Calculated properties

We ran transition-state theory on optB88-vdW//r2SCAN+rVV10 on tetrakis(dimethylamido)hafnium adsorbed on a full inhibitor layer of ethanol (bound by EtOH → C2H5O* + ½ H2; 5.9 per nm²) on bare Mo(110) surface (supercell area 1.54 nm², p_gas = 10 Pa) (remark: not checked against measurements; with estimated vibrations) and found that its log10 θ_mol,eq (fractional, non-reactive) at 250 °C is -7.7.
When MoO2Cl2 adsorbed on a full inhibitor layer of butylamine (bound by BuNH2 + OH* → C4H10N* + H2O; 3.6 per nm²) on non-crystalline Al2O3 with 7.2 surface OH groups per square nanometer (supercell area 1.11 nm², p_gas = 10 Pa) is calculated with transition-state theory on optB88-vdW//r2SCAN+rVV10 (remark: not checked against measurements; one patch of a glass that a learned potential made; the slab has a lower form; with estimated vibrations), the log10 θ_mol,eq (fractional, non-reactive) at 400 °C is -6.3.
When HfCl4 adsorbed on a full inhibitor layer of HCOOH (bound by HCOOH + NH2* → CHO2* + NH3; 4.3 per nm²), less one molecule per cell, on amorphous Si3N4 with 4.3 NH2 and 4.3 NH per nm² (1.16 nm² cell, gas at 10 Pa) is calculated with transition-state theory on HSE06-D3(BJ)//r2SCAN+rVV10 (remark: not checked against measurements; one patch of a glass that a learned potential made; the slab has a lower form; with estimated vibrations), the log10 θ_mol,eq (fractional, non-reactive) at 250 °C is 0.0.
We ran transition-state theory on ωB97M-V//r2SCAN+rVV10 on bis(tert-butylimido)bis(dimethylamido)molybdenum adsorbed on non-crystalline SiO2 with 4.1 surface OH groups per square nanometer (supercell area 1.45 nm², p_gas = 10 Pa) (remark: not checked against measurements; one patch of a glass that a learned potential made; the slab has a lower form) and found that its log10 θ_mol,eq (fractional, non-reactive) at 250 °C is -5.4.
When H2 adsorbed on amorphous HfO2 with 6.7 OH per nm², carrying the product of Ru(dmbd)(CO)3 → Ru(dmbd)(CO)2* + CO (1.19 nm² cell, gas at 10 Pa) is calculated with transition-state theory on optB88-vdW//r2SCAN+rVV10 (remark: not checked against measurements; one patch of a glass that a learned potential made; the precursor's own reaction is doubtful), the log10 θ_mol,eq (fractional, non-reactive) at 250 °C is -7.7.
We ran transition-state theory on optB88-vdW//r2SCAN+rVV10 on methoxo(methyl)bis(methylcyclopentadienyl)hafnium adsorbed on a full inhibitor layer of acetylacetone (enol) (bound by Hacac → C5H7O2* + ½ H2; 2.7 per nm²), less one molecule per cell, on bare W(110) surface (supercell area 1.48 nm², p_gas = 10 Pa) (remark: not checked against measurements; with estimated vibrations) and found that its log10 θ_mol,eq (fractional, non-reactive) at 250 °C is -2.9.
We ran transition-state theory on rev-vdW-DF2//r2SCAN+rVV10 on AlCl3 adsorbed on a full inhibitor layer of (dimethylamino)trimethylsilane (bound by SiMe3(NMe2) → SiC5H14N* + ½ H2; 1.9 per nm²), less one molecule per cell, on bare Ru(0001) surface (supercell area 1.57 nm², p_gas = 10 Pa) (remark: not checked against measurements; with estimated vibrations) and found that its log10 θ_mol,eq (fractional, non-reactive) at 250 °C is 0.0.
When tricarbonyl(trimethylenemethane)ruthenium adsorbed on a full inhibitor layer of methanethiol (bound by MeSH → CH3S* + ½ H2; 6.2 per nm²) on bare TiN(100) surface (supercell area 1.78 nm², p_gas = 10 Pa) is calculated with transition-state theory on rev-vdW-DF2//r2SCAN+rVV10 (remark: not checked against measurements; with estimated vibrations), the log10 θ_mol,eq (fractional, non-reactive) at 250 °C is -10.8.
We ran transition-state theory on optB88-vdW//r2SCAN+rVV10 on H2O adsorbed on a full inhibitor layer of HCOOH (bound by HCOOH → CHO2* + ½ H2; 6.7 per nm²) on bare Cu(111) surface (supercell area 1.48 nm², p_gas = 10 Pa) (remark: r2SCAN+rVV10 missed its lab check on layers' densities and losses; includes a rearrangement of the surface) and found that its log10 θ_mol,eq (fractional, non-reactive) at 250 °C is -7.5.